DFT results

With transition-state theory on r2SCAN+rVV10, we obtain for the reaction O-H* + B2H6 → O-B2H5* + H2 on amorphous HfO2 with 6.7 OH/nm² (in-plane cell area 1.19 nm², pressure of the gas 10 Pa) (remark: this method missed its lab check on sticking probabilities; a lower path may exist; one patch of a glass that a learned potential made; other bonds change too) a Arrhenius activation energy of the reaction from the adsorbed state (250 °C) of 0.61 eV, a log10 of the prefactor of the reaction from the adsorbed state in s⁻¹ (250 °C) of 10.9, a log10 of the rate constant of the reaction from the adsorbed state in s⁻¹ (250 °C) of 5.0, a log10 of the reverse rate constant in s⁻¹ (250 °C) of 2.1 and a log10 of the reaction probability per collision (250 °C) of -5.9.

Calculations on the reaction Ru(EtCp)2 → C14H17Ru* + H* (by C-H scission, on the surface's metal atoms; Ru(EtCp)2 = bis(ethylcyclopentadienyl)ruthenium) at a full inhibitor layer of (dimethylamino)dimethyl(octyl)silane (bound by SiMe2(nOct)(NMe2) → SiC12H28N* + ½ H2; 1.1 per nm²) on clean (100)-oriented TiN surface (in-plane cell area 1.78 nm², pressure of the gas 10 Pa) with transition-state theory on optB88-vdW//r2SCAN+rVV10 (remark: not checked against measurements; its electronic state is in doubt; with estimated vibrations) yield a Arrhenius activation energy of the reaction from the adsorbed state (250 °C) of 1.62 eV and a log10 of the rate constant of the reaction from the adsorbed state in s⁻¹ (250 °C) of -2.1.

Calculations on the reaction O-H* + HfCl4 → O-HfCl3* + HCl at a full inhibitor layer of (dimethylamino)trimethylsilane (bound by SiMe3(NMe2) → SiC3H9* + C2H6N*; 0.7 per nm²) on SiO2 (amorphous, dried, strained exposed Si, 1.4 free OH/nm²) (in-plane cell area 1.45 nm², pressure of the gas 10 Pa) with transition-state theory on rev-vdW-DF2//r2SCAN+rVV10 (remark: not checked against measurements; one patch of a glass that a learned potential made; the slab has a lower form; with estimated vibrations) yield a Arrhenius activation energy of the reaction from the adsorbed state (250 °C) of 0.48 eV, a log10 of the rate constant of the reaction from the adsorbed state in s⁻¹ (250 °C) of 9.1, a log10 of the reverse rate constant in s⁻¹ (250 °C) of 9.9 and a log10 of the reaction probability per collision (250 °C) of -2.1.

Calculations on the reaction HfCp(NMe2)3 → C11H22HfN3* + H* (by C-H scission; HfCp(NMe2)3 = (cyclopentadienyl)tris(dimethylamido)hafnium) on bare Cu(100) (1.01 nm² cell, gas at 10 Pa) with transition-state theory on r2SCAN+rVV10 (remark: this method missed its lab check on sticking probabilities; crowded by its periodic images; the adsorbed molecule has a nearly broken bond) yield a Arrhenius activation energy of the reaction from the adsorbed state (250 °C) of 1.10 eV, a log10 of the prefactor of the reaction from the adsorbed state in s⁻¹ (250 °C) of 10.3 and a log10 of the rate constant of the reaction from the adsorbed state in s⁻¹ (250 °C) of -0.3.

Calculations on the reaction Ru(acac)3 → C15H20O6Ru* + H* (by C-H scission; Ru(acac)3 = tris(acetylacetonato)ruthenium) at a full inhibitor layer of bis(dimethylamino)dimethylsilane (bound by SiMe2(NMe2)2 → SiC6H17N2* + ½ H2; 1.9 per nm²), less one molecule per cell, on Ru(0001) (clean surface) (in-plane cell area 1.57 nm², pressure of the gas 10 Pa) with transition-state theory on optB88-vdW//r2SCAN+rVV10 (remark: not checked against measurements; from a constrained structure, not a true saddle; the top may be a constrained point on the way into the layer; with estimated vibrations) yield a Arrhenius activation energy of the reaction from the adsorbed state (250 °C) of 1.00 eV, a log10 of the rate constant of the reaction from the adsorbed state in s⁻¹ (250 °C) of 2.5, a log10 of the reverse rate constant in s⁻¹ (250 °C) of -1.6 and a log10 of the reaction probability per collision (250 °C) of -3.2.

With transition-state theory on r2SCAN+rVV10, we obtain for the reaction [C6H6N]* + MoO2Cl2 → Cl* + [C6H6N]MoO2Cl at a full inhibitor layer of aniline (bound by aniline → C6H6N* + ½ H2; 3.5 per nm²) on W(110) + (2×1)-O(3-fold hollow) at θ = 1/2 (in-plane cell area 1.70 nm², pressure of the gas 10 Pa) (remark: not checked against measurements; an unconfirmed saddle; with estimated vibrations) a Arrhenius activation energy of the reaction from the adsorbed state (400 °C) of 1.45 eV, a log10 of the prefactor of the reaction from the adsorbed state in s⁻¹ (400 °C) of 11.8, a log10 of the rate constant of the reaction from the adsorbed state in s⁻¹ (400 °C) of 0.9, a log10 of the reverse rate constant in s⁻¹ (400 °C) of 5.4 and a log10 of the reaction probability per collision (400 °C) of -13.5.